{"compound": "ALD surface step RhCl(PF3)2* + Al* → Rh(PF3)2* + AlCl* on Rh(111) with 11.4 nm⁻² of preadsorbed Al", "system": "lateral cell area: 1.57 nm²", "method": "r2SCAN+rVV10//rev-vdW-DF2", "remark": "the same calculation in rev-vdW-DF2 missed its lab check on clean surfaces' barriers; the surface itself rearranges; the layer rearranges into a lower form than its reference; an adsorbed state may be short-lived; it may split as it lands; the layer has a lower arrangement that the search missed; the layer rearranges into a higher form than its reference, and a lower one may exist; the search may have missed a lower arrangement of the layer; no saddle, as the path falls straight to the products; the slab's lower magnetic state isn't used", "barrier along the proposed path, relative to the separately adsorbed reactants [eV]": 0.21}
{"compound": "titanium (Ti)", "space_group": "P6_3/mmc, #194", "system": "Fe hopping between interstitial positions", "method": "optB86b-vdW on r2SCAN geometries", "remark": "not checked against measurements; activation energies built on it missed their lab check", "Em along [001] [eV]": 0.12, "upper-bound activation energy for migration in three dimensions [eV]": 0.37}
{"compound": "adsorbed platinum cluster of 4 atoms on clean TiC(100)", "system": "most favorable adsorption geometry found, cluster unreacted with the surface", "method": "DFT-PBEsol", "remark": "the same calculation in r2SCAN+rVV10 missed its lab check; the program warned about an electronic state", "mean adsorption energy per atom relative to free atoms (positive = exothermic) [eV]": 5.71}
{"compound": "bare m-HfO2(001) surface", "system": "F atom (in F4Mo; bonded to Mo; F-Mo 1.86 Å) of reacted MoF6 (split into F4Mo (on Hf and O) and 2 × F (on Hf)), adsorption density 0.95 nm⁻²", "method": "PBEsol ΔSCF on r2SCAN+rVV10 geometries", "remark": "not checked against measurements; the surface is metastable, as it has a lower form; other products may be lower", "F 1s core-electron binding energy shift (ΔCEBE) relative to F bound to Mo in an isolated MoF6 molecule [eV]": -2.42}
{"compound": "Cu(hfac)(cod) adsorbed on Al/Cu-terminated η2-CuAl(001) (axes b < c < a)", "system": "cod: 1,5-cyclooctadiene, hfac: hexafluoroacetylacetonate", "method": "detailed balance with unit sticking on RPBE//rev-vdW-DF2", "remark": "the same calculation in rev-vdW-DF2 missed its lab check on binding energies; an adsorbed state has a lower form, perhaps behind a barrier; some starts fell apart, so it may be short-lived", "log₁₀ of the desorption rate coefficient in s⁻¹ at 200 °C": 8.0, "log₁₀ of the desorption rate coefficient in s⁻¹ at 300 °C": 10.1, "log₁₀ of the desorption rate coefficient in s⁻¹ at 400 °C": 11.4}
{"compound": "thermal ALD of Ru on Ru(10-11) from Ru(Me-amd)2(CO)2, then Al(CH3)3", "system": "doses: 10 Pa for 2 s then 100 Pa for 10 s, with 5 s purges, Me-amd: N,N'-dimethylacetamidinate", "method": "a mean-field microkinetic model on r2SCAN+rVV10//rev-vdW-DF2 (worse than guessing on published processes)", "remark": "this model missed its lab check; the precursor already loosens a ligand as it lands; the model has no sink for the precursor's carbon, so any that stays limits growth; no growth of Ru, with solid C favoured; that may be false, as this functional puts deposition too far uphill", "net Ru atom uptake per ALD cycle at 100 °C [atoms/nm²]": 0.00, "net Ru atom uptake per ALD cycle at 200 °C [atoms/nm²]": 0.00, "net Ru atom uptake per ALD cycle at 300 °C [atoms/nm²]": 0.00, "net Ru atom uptake per ALD cycle at 400 °C [atoms/nm²]": 0.00}
{"compound": "glassy Hf2Si2O5N2", "system": "one triplet O2 molecule", "method": "transition-state theory on r2SCAN+rVV10", "remark": "not checked against measurements; a learned potential made the glass; the search can miss sites where the gas takes an electron or reacts; for the intact gas, which may also react with the glass; may be too low, as a cell with no path isn't counted; uncertain by an order of magnitude or more; a real film may be far more permeable; in some cells what the saddle joins is unconfirmed, or the gas is partly an ion, which semilocal DFT favours, or some of the gas's spin passes to the glass, or the top is approximate, as no saddle converged", "log10 permeability in mol/(m s Pa) at 25 °C (dilute-gas limit, median of 4 cells)": -56.0, "log10 permeability in mol/(m s Pa) at 200 °C (dilute-gas limit, median of 4 cells)": -41.2, "log10 permeability in mol/(m s Pa) at 400 °C (dilute-gas limit, median of 4 cells)": -33.6, "log10 permeability in mol/(m s Pa) at 900 °C (dilute-gas limit, median of 4 cells)": -25.9}
{"compound": "Al4AsSb3", "space_group": "P-43m, #215", "system": "Re-on-Al substitution (ReAl), alloy with an ordered atomic arrangement", "method": "hybrid DFT (HSE06)", "zero-phonon line (ZPL) for electron capture at q = +1 [eV]": 1.07, "relaxation energy E_rel (electron capture, initial charge +1) [eV]": 0.08, "emission maximum assuming radiative electron capture by a center of charge +1 [eV]": 0.99, "spectral width of the emission at T = 300 K (e⁻ capture, initial q = +1) [eV]": 0.15}
{"compound": "hafnium zirconate (HfZrO4)", "space_group": "Pc, #7", "system": "La–Al defect pair (LaHf–AlHf), alloy with ordered site occupancies, energetically preferred defect structure taken separately for each charge", "method": "DD-r2SCAN", "remark": "not checked against measurements", "relaxation volume in charge state -2 with the Fermi level at the valence band maximum [Å3]": 10.0, "defect relaxation volume in charge state -2 at EF = E_CBM [Å3]": 5.7, "rate of change of the formation energy with equibiaxial tensile strain in (001), charge -2, Fermi level at the top of the valence band [meV/%]": -164, "strain coefficient of the formation energy for uniaxial stress along [100], tension positive, charge state q = -2, EF = VBM [meV/%]": -4}
{"compound": "a-InGaZnO (In:Ga:Zn = 3:2:1)", "system": "O atom (bonded to 2 In, 1 Ga and 1 Zn; 3.70 Å from the defect) at interstitial H (charge +1; as a hydroxyl; nearest metals Ga at 2.4 Å, In at 2.6 Å, Ga at 2.7 Å, Ga at 2.7 Å and In at 3.2 Å)", "method": "HSE06 on r2SCAN geometries", "remark": "such values missed their lab check; a learned potential made the glass; the sign means little, as η is near 1", "¹⁷O NMR quadrupolar coupling parameter C_Q [MHz]": -2.57}
{"compound": "amorphous ternary oxide containing indium and zinc in a mole ratio of 2 to 1", "system": "Zn atom (bonded to 4 O at 1.93 to 2.07 Å), pristine structure from quench run 3", "method": "LAK on r2SCAN geometries", "remark": "such values missed their lab check; a learned potential made the glass", "⁶⁷Zn quadrupolar coupling constant C_Q [MHz]": 26.9}
{"compound": "aluminum replacing ruthenium at a Σ5 (310)[001] symmetrical tilt boundary in CsCl-structured RuAl", "system": "1.18 solutes per nm² of boundary", "method": "DFT (r2SCAN)", "remark": "not checked against measurements", "minimum E_seg with respect to an equivalent bulk RuAl site (negative if bound) [eV]": -0.97}
{"compound": "a shorted capacitor of wurtzite Al0.86B0.14N (0001) between WSi2(110) electrodes", "system": "8 cation planes thick, ordered alloy with zigzag chains of the rarer cation, tetragonal WSi2 strained to fit the film, single domain", "method": "r2SCAN+rVV10", "remark": "this method missed its lab check; an interface reacted; includes any change in the interface's bonding", "n-type SBH difference between polarization states (away from minus toward the electrode) [eV]": 0.51, "λ_eff of the electrode/film interface [Å]": 0.017}
{"compound": "non-crystalline SiO2 with 4.1 surface OH per nm²", "system": "reaction O-H* + O-B(OH)2* → (O)2B(OH)* + H2O (condensation; following O-H* + BCl3 → O-BCl2* + HCl and then O-BCl2* + H2O → O-BCl(OH)* + HCl and then O-BCl(OH)* + H2O → O-B(OH)2* + HCl; the grafted B is bonded to one O of the surface), lateral cell area of 1.45 nm²", "method": "ωB97M-V//r2SCAN+rVV10 with a CCSD(T) cluster correction", "remark": "not checked against measurements; one patch of a glass that a learned potential made", "Ea [eV]": 0.88, "reverse reaction barrier relative to the adsorbed product state [eV]": 1.00}
{"compound": "SiH2Cl2(ads) → SiH2Cl(ads) + Cl(ads) on Mo3Si(110) (Si termination, Si precoverage 8.9 nm⁻²)", "system": "lateral cell area: 1.35 nm²", "method": "rev-vdW-DF2", "stretched Cl-Si bond length in the TS geometry (bond breaking) [Å]": 2.35, "magnitude of the imaginary frequency at the transition state in the rigid-slab approximation [1/cm]": 124, "transition-state net Bader charge of the adsorbate [e]": -0.23, "E_ZPE(TS) − E_ZPE(IS) [eV]": -0.03}
{"compound": "α-aluminium oxide", "system": "Zr-on-Al substitution (ZrAl), charge state q = 0, spin S = 1/2", "method": "DFT (r2SCAN)", "Zr–O distance (4th nearest O atom) [Å]": 2.18, "spring constant along the line from zirconium to the 4th closest oxygen atom [eV/Å²]": 7.4, "Zr–O distance (5th nearest O atom) [Å]": 2.19, "spring constant along the line from zirconium to the 5th closest oxygen atom [eV/Å²]": 4.4, "Zr–O distance (6th nearest O atom) [Å]": 2.20, "spring constant along the line from zirconium to the 6th closest oxygen atom [eV/Å²]": 6.2}
{"compound": "gaseous ZrCl3(OSiH3)", "system": "name: trichloro(siloxo)zirconium", "method": "binary-encounter-Bethe (BEB) theory on G0W0 levels//ωB97X-D3(BJ)", "remark": "not checked against measurements", "maximum total electron ionization cross section σ_max [Å²]": 19.7, "incident electron energy at maximum ionization cross section [eV]": 71}
{"compound": "CdMg3Te4", "space_group": "P-43m, #215", "system": "B-on-Te substitution (BTe), alloy with an ordered atomic arrangement", "method": "r2SCAN+rVV10", "remark": "the spin is unsure", "no. of unpaired electrons for defect charge +4": 1, "no. of unpaired electrons for defect charge +3": 0.0, "no. of unpaired electrons for defect charge +2": 1, "no. of unpaired electrons for defect charge 0": 3, "no. of unpaired electrons for defect charge -1": 2, "no. of unpaired electrons for defect charge -2": 1}
{"compound": "HI(ads) → H(ads) + I(ads) on Ni/Si-terminated NiSi(111) with a preadsorbed I coverage of 6.0 nm⁻²", "system": "lateral cell area: 1.16 nm²", "method": "rev-vdW-DF2", "remark": "this method missed its lab check on clean surfaces' barriers; an adsorbed state may be short-lived", "forward activation barrier from the adsorbed reactant [eV]": 0.72}
{"compound": "surface IrCl(CO)3 splitting into IrCl(CO)2 and CO, all adsorbed, on Al/Ir-terminated IrAl(110) precovered with 7.8 H per nm²", "system": "lateral cell area: 1.02 nm²", "method": "harmonic transition-state theory on optB88-vdW//rev-vdW-DF2", "remark": "the same calculation in rev-vdW-DF2 missed its lab check on clean surfaces' barriers; the layer rearranges into a higher form than its reference, and a lower one may exist; may be too fast, as any rise to the separated fragments isn't counted; further bonds break past the saddle", "log10 of the reactive uptake coefficient at 300 °C, excluding site blocking by the layer": 0.0}
{"compound": "an O vacancy near the interface of amorphous SiO2 on β-Ga2O3(-201)", "system": "1.3 Å into the amorphous SiO2 from interface 2, at a site bonded to 2 Si", "method": "TASK", "remark": "one site in one model; the same calculation in HSE06 missed its lab check", "disproportionation energy U_eff for 2 D^q → D^(q+1) + D^(q−1), q = +1 [eV]": -1.36}
{"compound": "amorphous In-Ga-Zn oxide (In:Ga:Zn = 1:3:6)", "system": "O atom (bonded to 1 Ga and 2 Zn; 2.38 Å from the defect) at an O vacancy (charge +2; the missing O was bonded to 2 Ga and 1 Zn; nearest metals Ga at 1.8 Å, Zn at 1.9 Å, Ga at 2.7 Å, In at 3.1 Å and Zn at 3.1 Å)", "method": "HSE06 on r2SCAN geometries", "remark": "such values missed their lab check; a learned potential made the glass", "¹⁷O NMR quadrupolar coupling parameter C_Q [MHz]": -4.51}
{"compound": "near-interface C interstitial in Si4O5N2/Si(001)", "system": "0.7 Å into the Si from interface 2, bonded to 1 H + 3 Si at charge +2, bonded to 3 Si at charge -2", "method": "TASK", "remark": "one site in one model; shallow levels aren't counted", "defect charge stable across the Si bandgap [e]": 0.00}
{"compound": "Ag_6 cluster on clean Si-Co-Si-trilayer-terminated CoSi2(111)", "system": "most favorable adsorption geometry found, cluster unreacted with the surface", "method": "r2SCAN+rVV10", "remark": "this method missed its lab check", "binding energy per atom relative to isolated adatoms (positive = bound) [eV]": -0.30, "detachment energy of one atom to an isolated adatom [eV]": -0.27, "E_f/atom, referenced to the bulk metal [eV]": 0.03, "mean adsorption energy per atom relative to free atoms (positive = exothermic) [eV]": 3.14, "energy required to break up into separate 4- and 2-atom clusters on the surface [eV]": 0.08, "energy required to break up into separate 3- and 3-atom clusters on the surface [eV]": 0.24}
{"compound": "antipolar orthorhombic HfO2 (Pbca) with 1.56% C substitution on the anion sublattice and 1.56% compensating vacancies on the O sublattice", "system": "Hf32CO62 periodic cell, no epitaxial constraint, relaxed lattice", "method": "r2SCAN+rVV10", "volume per cation [Å3]": 33.07}
{"compound": "product-side complex on the gas-phase ligand-exchange pathway from BBr3 + Al(C2H5)3 to BBr2CH2CH3 + Al(C2H5)2Br", "system": "spin multiplicity 1", "method": "PBE0-D3(BJ)//ωB97X-D3(BJ)", "remark": "not checked against measurements", "H(298 K) − ΣH(free reactants, 298 K) [kJ mol⁻¹]": -196.9}
{"compound": "Al", "space_group": "Fm-3m", "system": "Cu-S pair (Cu on Al's site and S off-centre on a vacant Al site), 108-site supercell, 3.11 Å apart, on lattice sites 2.82 Å apart, sharing no host neighbours, S beside 3 Al", "method": "PBEsol on rescaled r2SCAN geometries", "remark": "the same calculation in r2SCAN missed its lab check on indium's pairs in Cu and Ag; may include binding to the vacancy beside S; may not be converged with the k-mesh", "binding energy (positive for attraction) [eV]": 0.013}
{"compound": "cobalt monoaluminide (CoAl)", "space_group": "Pm-3m, #221", "system": "under [100] uniaxial tensile stress", "method": "DFT (r2SCAN)", "remark": "run without spin, though a magnetic state lies lower at the highest stress", "lateral strain normal to both the tensile axis and [010] at 1% elongation [%]": -0.3, "lateral strain normal to both the tensile axis and [010] at 2.5% elongation [%]": -0.7, "lateral strain normal to both the tensile axis and [010] at 5% elongation [%]": -1.4, "lateral strain normal to both the tensile axis and [010] at 7.5% elongation [%]": -2.2, "lateral strain normal to both the tensile axis and [010] at 10% elongation [%]": -2.9, "lateral strain normal to both the tensile axis and [010] at 12.5% elongation [%]": -3.5}
{"compound": "polar orthorhombic (Pca21) Hf0.75Zr0.25O2 with Mg on 6.25% of the cation sites and compensating vacancies on 3.12% of the O sites", "system": "stress-free, one quasi-random Hf23Zr7Mg2O62 cell", "method": "hybrid DFT (HSE06)", "remark": "not checked against measurements", "lattice constant a [Å]": 5.223, "unit-cell parameter b [Å]": 5.044, "unit-cell parameter c [Å]": 5.080}
{"compound": "glassy La2Hf2O7", "system": "reaction La-O + HF → La-F + H-O of one molecule with one La-O bond, one scissile bond of 2.43 Å picked for a low-energy TS, attacked La centre bearing 5 O, departing O bearing 1 Hf and 2 La at 118° and 129° to the scissile bond", "method": "r2SCAN+rVV10", "remark": "this method missed its lab check on reaction energies; a learned potential made the glass; other bonds change too; the search is unsure in glasses with a metal; the molecule falls apart with no barrier; the attacked bond doesn't fully break", "Gibbs free energy of reaction at 25 °C with each gas at 1 bar [eV]": -1.49, "Gibbs free energy of reaction at 400 °C with each gas at 1 bar [eV]": -1.02, "Gibbs free energy of reaction at 900 °C with each gas at 1 bar [eV]": -0.42}
{"compound": "Si(100)-(2×1):H with one H per dimer Si atom", "system": "one impact of a neutral 25 eV He atom, vertical incidence, aimed 0.1 Å from the highest Si, line passing 0.58 Å from an H at z = +1.4 Å and 0.10 Å from an Si at z = 0 (z up from the top), slab 0 K", "method": "r2SCAN molecular dynamics", "remark": "not checked against measurements; a longer run might end differently; one trajectory, not a mean", "number of original slab bonds still broken between the remaining atoms after relaxation": 1, "N_new, new bonds in the slab between remaining atoms after relaxing": 1}
{"compound": "H-terminated Ge(111) (one H per surface Ge atom)", "system": "etch step (*Ge)SiH2(OH) + HF(g) → *GeH + SiH2F(OH)(g) (HF breaking the last Si-Ge back bond), 1.25 nm² slab model", "method": "rev-vdW-DF2//r2SCAN+rVV10", "remark": "r2SCAN+rVV10 missed its lab check on barriers", "energy barrier from the adsorbed reactants to the transition state [eV]": 1.45, "transition-state energy relative to the separated reactants [eV]": 1.06, "activation energy of the reverse reaction starting from the adsorbed products [eV]": 2.21}